Compound	Space group	System	Method	Remark	Result
CoPtZr4	I422, No. 97	-	PET-OMat-S (machine-learned potential)	-	formation energy from the elements -0.51 eV/atom
Ca3In4Mg	P4/mmm, No. 123	(110) slab, thickness t = 13.1 Å	HSE06	doubtful: the cell's symmetry or starting geometry may have kept it from a lower structure	vacuum work function 3.37 eV